[DFT (PBEsol)] FeIr₂Zn (space group R3̄m, no. 166), spins tetrahedral: largest atomic spin magnetic moment = 2.410 Bohr magnetons
[HSE06 hybrid DFT] Rb₃NiO₂ (space group P4₂/mnm, no. 136), +2.25% uniaxial strain along [110]: largest atomic spin magnetic moment = 0.949 Bohr magnetons